Relaxed structures from a DFT study of the P vacancy at the In core of the perfect 60° dislocation in InP (F-43m)

They can include metastable forms and reference structures, such as a clean host or a free molecule. Learned potentials proposed many of the starting structures, and made any amorphous part.

The defect in the dipole's cell (In288P287, charge +1), relaxed in r2SCAN:
575
Lattice="19.6787 -20.5315 -0.9592 23.5939 20.5315 0.4259 0 0 16.707" pbc="T T T"
P 23.898 -3.858 -0.076
In 19.037 -2.974 -0.07
P 16.701 -3.882 0.04
In 26.293 -2.986 -0.031
P 21.69 -7.261 0.125
In 24.091 -6.418 0.095
P 21.525 -17.534 0.219
In 23.983 -16.663 0.21
P 24.132 -14.097 0.23
In 26.577 -13.272 0.234
P 26.618 -10.688 0.199
In 21.768 -9.819 0.205
In 29.052 -9.837 0.231
P 29.014 -7.23 0.154
In 16.897 -6.419 0.211
P 11.421 -0.628 0.239
In 16.844 -16.652 0.281
P 16.956 -14.107 0.346
In 19.352 -13.233 0.27
P 19.371 -10.681 0.267
In 14.615 -9.847 0.405
P 14.542 -7.319 0.415
In 31.344 -6.09 0.393
P 12.237 -10.714 0.543
In 12.06 -3.081 0.459
In 35.041 -2.719 0.518
In 9.822 -6.613 0.648
P 42.162 -0.462 0.598
In 37.593 0.523 0.636
P 35.106 -0.231 0.722
P 7.408 -7.333 0.774
P 9.801 -4.125 0.805
P 38.031 3.024 0.783
In 5.363 -2.933 0.938
In 35.85 7.304 0.898
In 33.437 4.057 0.954
P 33.434 6.561 1.008
P 6.044 -0.448 1.149
In 1.342 0.466 1.116
P 31.093 3.133 1.063
In 31.014 10.684 1.114
In 8.575 0.387 1.166
P 9.216 2.901 1.196
In 28.662 7.343 1.177
P 28.619 9.866 1.213
In 11.795 3.607 1.277
In 26.461 3.858 1.335
P 11.772 6.258 1.259
P 26.317 6.404 1.295
In 14.182 7.216 1.322
P 14.201 9.842 1.27
P 21.486 9.809 1.348
In 16.643 10.663 1.337
In 23.886 10.684 1.312
P 16.736 13.254 1.346
In 26.347 14.146 1.306
P 16.852 2.959 1.436
P 24.112 2.955 1.448
P 19.113 6.39 1.381
In 21.518 7.246 1.365
P 23.952 13.242 1.356
In 19.186 14.09 1.382
P 26.552 16.695 1.403
P 29.41 -0.661 1.544
P 14.917 -0.556 1.461
In 19.258 3.824 1.46
P 19.438 16.657 1.457
In 21.902 17.55 1.451
In 17.255 0.407 1.622
P 22.154 -0.467 1.7
In 24.516 0.421 1.676
In 30.251 -3.376 1.788
In 31.417 0.759 1.906
P 20.265 -3.852 2.038
P 27.654 -3.84 2.04
In 22.643 -2.994 1.993
In 15.493 -3.004 2.109
P 25.317 -7.276 2.202
In 20.472 -6.402 2.209
In 27.717 -6.41 2.216
In 20.371 -16.659 2.316
In 22.936 -13.242 2.321
P 22.971 -10.679 2.297
P 30.272 -10.728 2.328
In 25.39 -9.844 2.283
P 18.097 -7.277 2.3
P 32.729 -7.168 2.345
P 17.95 -17.562 2.362
P 20.52 -14.104 2.354
In 15.803 -13.23 2.447
In 18.182 -9.822 2.361
P 15.8 -10.694 2.482
In 13.354 -6.479 2.517
In 35.21 -6.432 2.472
P 13.216 -3.959 2.525
In 11.043 -9.908 2.647
P 11.008 -7.402 2.718
P 35.552 -3.853 2.661
In 38.069 -2.987 2.653
P 38.609 -0.465 2.724
In 41.063 0.441 2.702
In 6.283 -6.442 2.88
In 8.773 -3.172 2.921
In 34.001 0.705 2.886
In 36.947 3.933 2.895
P 6.373 -3.909 3.008
P 34.551 3.174 3.025
P 37.008 6.456 2.974
In 32.252 7.369 3.111
P 2.459 -0.43 3.203
In 4.928 0.462 3.234
In 29.922 4.013 3.162
P 29.869 6.525 3.245
P 32.213 9.88 3.184
P 9.523 -0.73 3.285
P 5.485 2.992 3.257
In 7.994 3.795 3.282
P 8.104 6.38 3.287
In 10.568 7.181 3.338
In 27.445 10.719 3.313
In 13.553 0.258 3.423
P 13.135 2.842 3.386
P 27.675 2.918 3.391
P 15.446 6.376 3.426
In 25.117 7.267 3.386
P 17.859 9.811 3.431
P 25.069 9.818 3.391
In 12.999 10.737 3.351
In 20.281 10.66 3.437
P 27.48 13.256 3.381
In 15.547 3.786 3.493
In 22.893 3.836 3.522
P 22.735 6.391 3.453
In 17.87 7.232 3.461
P 20.367 13.229 3.468
In 22.788 14.108 3.454
P 23.029 16.664 3.535
In 25.451 17.588 3.504
In 28.149 0.374 3.605
P 20.513 2.968 3.564
P 18.535 -0.455 3.751
P 25.787 -0.493 3.771
In 20.906 0.424 3.752
P 23.92 -3.857 4.101
In 19.039 -2.972 4.105
In 26.336 -3.014 4.091
P 16.702 -3.88 4.216
P 31.615 -3.612 4.214
P 21.688 -7.262 4.307
P 29.09 -7.188 4.303
In 24.088 -6.416 4.278
P 21.527 -17.533 4.399
In 23.985 -16.658 4.389
P 24.139 -14.092 4.407
In 26.585 -13.261 4.411
In 19.343 -13.242 4.448
P 19.368 -10.687 4.445
P 26.639 -10.674 4.374
In 21.766 -9.821 4.384
In 29.072 -9.801 4.4
In 16.898 -6.416 4.388
In 31.539 -6.245 4.423
P 11.419 -0.629 4.414
In 16.816 -16.675 4.458
P 16.947 -14.124 4.523
In 14.619 -9.842 4.583
P 14.544 -7.315 4.592
In 12.057 -3.082 4.634
In 34.183 -2.886 4.634
P 12.24 -10.704 4.72
In 9.82 -6.614 4.824
P 42.167 -0.464 4.784
In 37.481 0.447 4.81
P 7.406 -7.334 4.95
P 35.003 -0.415 4.89
P 9.799 -4.126 4.98
P 38.007 2.963 4.96
In 5.362 -2.934 5.116
In 33.45 4.084 5.137
In 35.858 7.315 5.077
P 33.441 6.584 5.188
P 6.045 -0.45 5.327
In 8.575 0.386 5.343
In 1.345 0.467 5.298
P 31.1 3.188 5.25
In 28.661 7.338 5.343
In 31.012 10.682 5.288
P 9.216 2.899 5.374
P 11.773 6.252 5.437
P 28.618 9.862 5.385
In 11.795 3.604 5.455
In 26.47 3.83 5.471
P 26.322 6.384 5.455
In 14.186 7.205 5.504
In 21.516 7.247 5.538
P 14.206 9.822 5.453
P 21.484 9.81 5.525
In 16.643 10.661 5.521
In 23.884 10.685 5.484
P 16.729 13.249 5.535
P 23.952 13.242 5.533
In 26.347 14.146 5.483
P 14.915 -0.554 5.636
P 24.115 2.949 5.612
P 16.85 2.96 5.612
In 19.256 3.825 5.633
P 19.111 6.391 5.557
In 19.182 14.073 5.566
P 26.552 16.694 5.583
In 21.925 17.545 5.65
P 19.48 16.632 5.688
P 29.344 -0.441 5.804
In 17.252 0.408 5.795
In 24.537 0.417 5.823
P 22.167 -0.464 5.866
P 20.27 -3.848 6.212
P 27.685 -3.815 6.211
In 22.649 -2.99 6.157
In 30.131 -2.909 6.206
In 31.425 0.857 6.177
In 15.49 -3.002 6.282
P 25.368 -7.247 6.367
In 20.471 -6.399 6.387
In 27.793 -6.392 6.373
P 17.941 -17.569 6.536
In 20.363 -16.659 6.49
P 20.523 -14.102 6.529
In 22.94 -13.234 6.495
P 22.985 -10.668 6.471
P 30.272 -10.725 6.501
In 18.183 -9.821 6.537
In 25.406 -9.822 6.452
P 18.097 -7.276 6.478
P 32.735 -7.182 6.53
In 15.805 -13.231 6.622
P 15.801 -10.694 6.659
In 13.355 -6.475 6.693
In 35.201 -6.395 6.66
P 13.213 -3.956 6.701
P 35.404 -3.813 6.708
In 11.045 -9.902 6.824
In 37.922 -2.988 6.772
P 11.009 -7.397 6.895
P 38.571 -0.483 6.888
In 41.029 0.435 6.869
In 34.04 0.687 7.018
In 6.284 -6.443 7.056
In 8.776 -3.172 7.097
In 36.953 3.928 7.06
P 37.011 6.452 7.148
P 6.377 -3.91 7.184
P 34.561 3.165 7.194
In 29.918 4.053 7.342
In 32.256 7.385 7.29
P 2.463 -0.432 7.382
In 4.93 0.462 7.412
P 5.486 2.992 7.435
P 29.868 6.557 7.426
P 32.215 9.893 7.363
P 9.525 -0.731 7.461
In 7.994 3.796 7.458
P 8.104 6.381 7.464
In 10.568 7.184 7.512
In 25.117 7.266 7.543
In 13.001 10.728 7.532
In 27.445 10.717 7.486
In 13.555 0.259 7.602
P 13.137 2.842 7.565
P 27.65 3.005 7.59
P 15.448 6.372 7.61
P 22.735 6.391 7.624
In 17.871 7.231 7.641
P 17.86 9.809 7.614
P 25.069 9.816 7.56
In 20.283 10.656 7.62
P 27.481 13.254 7.557
In 22.786 14.101 7.634
P 20.512 2.97 7.736
In 15.55 3.784 7.674
In 22.893 3.836 7.686
P 20.366 13.222 7.654
P 23.041 16.656 7.73
In 25.457 17.585 7.69
In 28.072 0.493 7.838
P 18.532 -0.452 7.922
In 20.903 0.427 7.913
P 25.757 -0.475 7.956
In 26.331 -2.992 8.246
P 23.922 -3.85 8.27
In 19.03 -2.97 8.272
In 24.106 -6.411 8.439
P 16.695 -3.88 8.389
P 31.584 -3.577 8.401
P 26.638 -10.671 8.548
P 21.703 -7.257 8.478
P 29.083 -7.192 8.49
P 21.522 -17.534 8.572
In 16.816 -16.675 8.633
In 23.981 -16.658 8.564
P 24.137 -14.091 8.583
In 26.583 -13.259 8.586
In 19.346 -13.239 8.623
P 19.374 -10.684 8.62
In 21.772 -9.817 8.557
In 29.072 -9.809 8.575
In 16.896 -6.416 8.564
In 31.508 -6.234 8.575
P 11.421 -0.627 8.592
P 16.95 -14.123 8.699
In 14.619 -9.842 8.758
P 14.542 -7.315 8.768
In 12.059 -3.08 8.812
In 34.206 -2.888 8.78
P 12.24 -10.706 8.895
P 42.151 -0.469 8.947
In 9.822 -6.61 9.001
In 37.479 0.446 8.981
P 7.408 -7.328 9.128
P 35.003 -0.412 9.06
P 38.008 2.962 9.133
P 9.801 -4.123 9.159
In 35.858 7.313 9.25
In 5.371 -2.935 9.294
In 33.453 4.08 9.298
P 31.097 3.191 9.419
P 33.441 6.581 9.361
P 6.05 -0.45 9.503
In 8.58 0.387 9.52
In 1.333 0.466 9.468
In 28.661 7.354 9.527
In 31.014 10.69 9.467
P 9.218 2.901 9.55
In 11.796 3.607 9.632
P 11.773 6.256 9.613
P 26.309 6.431 9.637
P 14.204 9.827 9.639
P 28.619 9.875 9.566
In 26.433 3.894 9.657
P 19.114 6.391 9.738
In 14.186 7.209 9.686
In 21.521 7.243 9.716
P 21.486 9.804 9.705
In 16.64 10.671 9.697
In 23.888 10.676 9.662
P 23.953 13.233 9.712
P 16.721 13.26 9.714
In 19.171 14.089 9.742
In 26.348 14.14 9.661
P 14.919 -0.552 9.814
P 16.852 2.964 9.795
P 24.099 2.963 9.79
In 19.261 3.825 9.812
P 19.408 16.653 9.813
P 26.564 16.688 9.761
In 21.872 17.545 9.808
P 22.137 -0.463 10.038
P 29.312 -0.404 9.982
In 17.257 0.411 9.974
In 24.493 0.43 9.995
In 22.62 -2.989 10.311
P 20.25 -3.854 10.379
P 27.652 -3.805 10.388
In 30.084 -2.881 10.361
In 31.414 0.862 10.355
P 25.362 -7.247 10.542
In 15.494 -3 10.461
P 22.985 -10.667 10.647
In 25.406 -9.824 10.628
In 20.473 -6.403 10.556
In 27.78 -6.387 10.551
P 17.943 -17.567 10.713
In 20.365 -16.658 10.666
P 20.523 -14.101 10.706
In 22.941 -13.233 10.671
P 30.273 -10.722 10.678
In 18.183 -9.822 10.711
P 18.097 -7.277 10.651
P 32.714 -7.149 10.706
In 15.805 -13.23 10.797
P 15.801 -10.694 10.834
In 35.189 -6.392 10.838
In 13.356 -6.474 10.87
P 13.217 -3.955 10.879
P 35.382 -3.806 10.892
In 37.915 -2.985 10.937
In 11.047 -9.901 10.999
In 41.038 0.436 11.039
P 11.01 -7.396 11.072
P 38.58 -0.484 11.057
In 6.286 -6.442 11.236
In 34.042 0.702 11.172
In 36.954 3.931 11.229
In 8.778 -3.171 11.277
P 37.012 6.454 11.323
P 6.38 -3.909 11.365
P 34.559 3.175 11.366
P 2.46 -0.432 11.55
In 29.925 4.056 11.516
In 32.258 7.385 11.463
P 32.217 9.894 11.539
P 9.527 -0.729 11.64
In 4.929 0.463 11.584
P 5.486 2.993 11.608
In 7.995 3.798 11.633
P 8.104 6.384 11.639
P 29.87 6.56 11.604
P 13.139 2.845 11.742
In 10.568 7.186 11.688
In 25.115 7.272 11.742
P 25.07 9.821 11.747
In 27.447 10.72 11.669
In 12.996 10.75 11.709
P 27.483 13.256 11.737
In 13.557 0.261 11.779
P 27.63 3.064 11.757
P 15.444 6.387 11.796
P 22.736 6.391 11.808
In 17.871 7.237 11.819
P 17.854 9.817 11.793
In 20.28 10.659 11.794
P 20.357 13.226 11.827
In 22.781 14.101 11.808
P 20.513 2.968 11.918
In 15.549 3.794 11.855
In 22.892 3.838 11.876
P 23.03 16.657 11.876
In 25.45 17.585 11.853
In 27.999 0.564 11.965
P 18.533 -0.455 12.104
P 25.717 -0.461 12.123
In 20.903 0.425 12.103
P 23.852 -3.867 12.433
In 26.222 -2.985 12.374
In 19.037 -2.972 12.455
In 24.093 -6.425 12.613
P 16.7 -3.88 12.568
P 31.566 -3.56 12.589
P 21.527 -17.532 12.747
In 23.985 -16.658 12.739
P 26.634 -10.672 12.727
In 21.767 -9.822 12.733
P 21.691 -7.263 12.653
P 29.074 -7.193 12.663
In 16.898 -6.416 12.739
In 16.822 -16.669 12.809
P 24.138 -14.09 12.759
In 26.584 -13.26 12.763
In 19.346 -13.24 12.8
P 19.369 -10.686 12.796
In 29.068 -9.814 12.752
In 31.493 -6.235 12.779
P 11.423 -0.626 12.771
P 16.949 -14.12 12.875
In 14.619 -9.842 12.934
P 14.544 -7.315 12.944
In 12.062 -3.079 12.99
In 34.236 -2.818 12.96
P 12.24 -10.704 13.071
P 42.163 -0.465 13.117
In 9.823 -6.612 13.179
P 35.037 -0.375 13.216
In 37.523 0.463 13.151
P 7.409 -7.332 13.306
P 9.804 -4.125 13.337
P 38.011 2.978 13.308
In 35.859 7.316 13.425
In 5.363 -2.933 13.469
In 33.451 4.085 13.472
P 33.441 6.584 13.537
In 1.343 0.467 13.641
P 31.098 3.19 13.597
In 31.015 10.686 13.645
P 6.046 -0.449 13.678
In 8.578 0.388 13.697
P 9.218 2.903 13.726
In 28.662 7.347 13.709
P 28.62 9.87 13.745
In 11.798 3.611 13.809
P 11.774 6.263 13.79
P 26.314 6.416 13.829
P 14.182 9.874 13.837
In 23.886 10.683 13.842
In 26.348 14.146 13.837
In 26.444 3.873 13.875
P 19.115 6.39 13.912
In 14.178 7.239 13.87
In 21.519 7.246 13.896
P 21.486 9.808 13.879
In 16.632 10.68 13.875
P 23.954 13.24 13.886
P 16.698 13.271 13.902
In 19.162 14.079 13.92
P 26.552 16.694 13.933
In 29.674 -2.75 14.037
P 14.918 -0.555 13.992
P 16.854 2.96 13.969
P 24.104 2.959 13.978
In 19.261 3.824 13.991
P 19.444 16.643 13.952
In 21.905 17.546 13.97
P 29.243 -0.267 14.101
P 22.149 -0.463 14.229
In 17.256 0.407 14.153
In 24.509 0.428 14.204
P 27.489 -3.853 14.534
In 22.632 -2.987 14.52
In 31.444 0.841 14.471
P 20.259 -3.853 14.565
In 15.495 -3.003 14.639
P 25.34 -7.258 14.721
In 20.471 -6.403 14.736
In 27.766 -6.437 14.731
In 20.372 -16.657 14.842
In 22.94 -13.238 14.848
P 22.977 -10.673 14.824
In 25.396 -9.834 14.808
P 18.096 -7.277 14.828
P 17.951 -17.56 14.888
P 20.523 -14.1 14.882
P 30.27 -10.711 14.859
In 18.181 -9.822 14.889
In 15.804 -13.23 14.974
P 15.799 -10.694 15.011
P 32.639 -7.026 14.985
In 13.356 -6.477 15.047
In 35.161 -6.4 15.04
P 35.466 -3.808 15.021
P 13.218 -3.957 15.057
In 38.032 -2.975 15.082
In 11.046 -9.906 15.178
P 11.01 -7.4 15.249
P 38.607 -0.462 15.236
In 41.065 0.443 15.215
In 34.068 0.696 15.326
In 6.284 -6.442 15.412
In 36.948 3.934 15.405
P 6.375 -3.908 15.538
In 8.775 -3.171 15.452
P 34.552 3.174 15.543
P 37.008 6.456 15.5
In 32.256 7.376 15.644
P 2.459 -0.43 15.729
In 29.921 4.035 15.707
P 32.216 9.885 15.717
P 9.525 -0.73 15.816
In 4.929 0.464 15.761
P 5.487 2.994 15.785
In 7.996 3.799 15.81
P 8.107 6.386 15.816
P 29.87 6.543 15.782
In 27.446 10.72 15.846
P 13.137 2.843 15.918
In 10.571 7.191 15.866
In 25.115 7.272 15.923
P 25.069 9.821 15.924
In 12.971 10.822 15.917
P 27.481 13.257 15.912
In 13.555 0.258 15.956
P 27.654 2.986 15.957
In 15.549 3.787 16.026
P 15.448 6.379 15.959
P 22.736 6.391 15.986
In 17.873 7.233 15.991
P 17.86 9.812 15.959
In 20.283 10.66 15.969
P 20.367 13.228 15.997
In 22.788 14.107 15.981
In 25.449 17.588 16.033
P 20.514 2.967 16.097
In 22.893 3.837 16.061
P 23.027 16.663 16.059
P 18.535 -0.457 16.283
P 25.751 -0.474 16.325
In 20.905 0.424 16.287
In 28.078 0.471 16.29
